According to r²SCAN+rVV10, Pt(111) on TiO2-ended SrTiO3(001) (cubic perovskite structure) has an interface spacing of 2.24 Å. According to HSE06+SOC, the AlGaP (Al fraction 0.625)/AlGaP (Al fraction 0.5) heterojunction, strained to Al<sub>0.625</sub>Ga<sub>0.375</sub>P (110) has a conduction band step from Al<sub>0.625</sub>Ga<sub>0.375</sub>P to Al<sub>0.5</sub>Ga<sub>0.5</sub>P of 0.065 eV, a valence band step from Al<sub>0.5</sub>Ga<sub>0.5</sub>P to Al<sub>0.625</sub>Ga<sub>0.375</sub>P of -0.071 eV, a calculated band gap E<sub>g</sub> of Al<sub>0.625</sub>Ga<sub>0.375</sub>P of 2.237 eV and a calculated band gap E<sub>g</sub> of Al<sub>0.5</sub>Ga<sub>0.5</sub>P of 2.231 eV. At the r²SCAN+rVV10 level, I41/amd HfSiO4(100) on P4/mmm TiAl(001) (remark: this method missed its lab check) shows a film's out-of-plane static permittivity of 11.4. At the r²SCAN level, a crystalline Zr<sub>3</sub>TiN<sub>4</sub> gate electrode on a-ZrO<sub>2</sub> (remark: a learned potential made the glass; this method failed its lab check) shows an effective gate work function φ<sub>m</sub>,eff of 3.514 eV. At the r²SCAN with HSE06 band edges level, Sc<sub>5</sub>Sn<sub>3</sub> on 4H-SiC(0001) (remark: this method failed its lab check) shows a Φ<sub>Bn</sub> of 1.20 eV and a Φ<sub>Bp</sub> of 1.93 eV. At the r²SCAN with hybrid band edges level, the a-AlO<sub>1.09</sub>N<sub>0.27</sub>/GaN insulator-semiconductor interface (remark: a learned potential made the glass) shows a valence band step from AlO1.09N0.27 to GaN of 0.592 eV. According to r²SCAN+rVV10, a BaNb<sub>7</sub>O<sub>9</sub>(001) (P4/mmm)/Sb(01-15) (R-3m) stack has a work of separation of 0.61 J m⁻², a shortest interatomic distance across the interface of 2.82 Å and a contact potential difference of -1.02 eV. According to r²SCAN with hybrid band edges, the a-Si<sub>0.6</sub>Sr<sub>0.4</sub>O<sub>1.6</sub>/4H-SiC insulator-semiconductor interface (remark: a learned potential made the glass; this method failed a lab check: barrier for electrons) has a conduction band step from 4H-SiC to Si<sub>0.6</sub>Sr<sub>0.4</sub>O<sub>1.6</sub> of 2.098 eV. According to r²SCAN+rVV10, a HfSiS(001) (P4/nmm)/Ge(100) (Fd-3m) stack (remark: this method failed a lab check: work of separation) has a work of separation of 0.71 J m⁻². At the r²SCAN+rVV10 level, I-42d AgInS2(110) on Fd-3m Ge(110) (remark: not checked against measurements) shows a valence band step from Ge to AgInS<sub>2</sub> of -1.12 eV and a conduction band step from Ge to AgInS<sub>2</sub> of -0.70 eV. At the r²SCAN+rVV10 with HSE06 band edges level, AgInTe<sub>2</sub>(110) (I-42d) on GaN(110) (F-43m) shows a valence band step from GaN to AgInTe<sub>2</sub> of 1.32 eV and a conduction band step from GaN to AgInTe<sub>2</sub> of -0.89 eV. According to r²SCAN+rVV10, RuAl(110) deposited on tugarinovite-structured MoO<sub>2</sub>(100) (remark: this method failed its lab check) has a work of separation of 2.01 J m⁻², a min(W<sub>sep</sub>, 2γ_metal) of 2.01 J m⁻² and a wetting angle of 105 °. At the r²SCAN with HSE06's opening level, an a-SiO<sub>2</sub>/largely crystalline HfO<sub>2</sub> stack with a dipole layer of 50% Mg/50% Nb oxide (remark: a learned potential made the glass) shows a calculated band gap of the slab of 4.144 eV. At the r²SCAN+rVV10 level, a Sc<sub>2</sub>C(0001) (P-3m1)/YRh<sub>2</sub>(111) (Fd-3m) stack shows a work of separation of 2.41 J m⁻², a shortest interatomic distance across the interface of 2.48 Å and a contact potential difference of 0.59 eV. At the r²SCAN+rVV10 with HSE06 band edges level, Sr<sub>4</sub>P<sub>2</sub>O(001) (I4/mmm) on SrY<sub>2</sub>O<sub>4</sub>(001) (Pnma) shows a valence band step from SrY<sub>2</sub>O<sub>4</sub> to Sr<sub>4</sub>P<sub>2</sub>O of 2.66 eV and a conduction band step from SrY<sub>2</sub>O<sub>4</sub> to Sr<sub>4</sub>P<sub>2</sub>O of -0.74 eV. According to r²SCAN+rVV10, a LaGa<sub>2</sub>(10-12) (P6/mmm)/CuAl<sub>2</sub>(211) (I4/mcm) stack has a work of separation of 2.20 J m⁻², a shortest interatomic distance across the interface of 2.44 Å and a contact potential difference of -0.14 eV. At the r²SCAN+rVV10 with HSE06 band edges level, Ba<sub>3</sub>SiO<sub>5</sub>(110) (I4/mcm) on BiNbO<sub>4</sub>(010) (Pnna) shows a valence band step from BiNbO<sub>4</sub> to Ba<sub>3</sub>SiO<sub>5</sub> of 1.08 eV and a conduction band step from BiNbO<sub>4</sub> to Ba<sub>3</sub>SiO<sub>5</sub> of 1.88 eV. According to r²SCAN+rVV10 with HSE06 band edges, Pd(111) deposited on Sr-terminated orthorhombic perovskite-structured SrSnO<sub>3</sub>(010) has a Φ<sub>Bn</sub> of 1.08 eV. At the r²SCAN level, the a-B<sub>0.8</sub>Si<sub>0.2</sub>O<sub>0.64</sub>N<sub>0.64</sub>/GaAs insulator-semiconductor interface (remark: a learned potential made the glass; this method failed its lab check) shows a density of the insulating layer of 1.839 g/cm^3 and an ε<sub>∞</sub> of the gate dielectric of 2.563. At the r²SCAN+rVV10 with HSE06 band edges level, F-43m GaP(100) on I-42d AgAlSe2(101) shows a valence band step from AgAlSe<sub>2</sub> to GaP of 0.64 eV and a conduction band step from AgAlSe<sub>2</sub> to GaP of 0.54 eV. According to r²SCAN+rVV10, Ag(001) deposited on GeO<sub>2</sub>(100) (rutile type) has an interface spacing of 2.33 Å. According to HSE, As in place of Si at the interface of TiC(111) on 4H-SiC(0001) (3.05×10¹⁴ per cm²) (remark: a lone dopant may differ; an idealized interface; the same calculation in r2SCAN failed its lab check on Si and Ge) has a ΔE(X_Si, 4H-SiC bulk) vs. main interface site of 2.10 eV, an E(Si site, 3rd atomic layer of 4H-SiC) − E(main interface site) of 1.29 eV and an E(Si site, 1st atomic layer of 4H-SiC) − E(main interface site) of 0.00 eV. According to HSE06+SOC, the InP/In<sub>0.625</sub>Al<sub>0.3125</sub>Ga<sub>0.0625</sub>As<sub>0.875</sub>P<sub>0.125</sub> heterojunction, strained to InP (001) has a conduction band step from InP to In<sub>0.625</sub>Al<sub>0.3125</sub>Ga<sub>0.0625</sub>As<sub>0.875</sub>P<sub>0.125</sub> of 0.019 eV, a valence band step from In<sub>0.625</sub>Al<sub>0.3125</sub>Ga<sub>0.0625</sub>As<sub>0.875</sub>P<sub>0.125</sub> to InP of -0.241 eV, a calculated band gap E<sub>g</sub> of InP of 1.384 eV and a calculated band gap E<sub>g</sub> of In<sub>0.625</sub>Al<sub>0.3125</sub>Ga<sub>0.0625</sub>As<sub>0.875</sub>P<sub>0.125</sub> of 1.162 eV. At the r²SCAN+rVV10 level, monolayer SnO on MoSi2(110) (remark: the sheet didn't stay whole) shows a rigid work of separation of 1.523 J m⁻², an interface distance d of 2.659 Å, a contact work function of 4.159 eV and a change in E<sub>vac</sub> after adding the 2D layer of -0.400 eV.